amorphous In-Ga-Zn-O (In:Ga:Zn = 3:1:2), O atom (neighbours Zn at 2.01 Å (which has 4 O), In at 2.09 Å (5 O), In at 2.14 Å (6 O)), pristine, quenched model 7, 1 eV broadening, energies calibrated against the measured ZnO peak by r2SCAN with half a core hole (remark: not checked against measurements; a learned potential made the glass) -> O K-edge absorption cross section at the 1st of 4 peaks 1.06 Mb, maximum cross-section σ_max of O K-edge absorption peak 2 of 4 0.98 Mb, O K-edge XAS peak height (absolute cross section, 3rd of 4 peaks) 0.59 Mb, cross section at the 4th of 4 maxima in the O K-edge XANES 0.43 Mb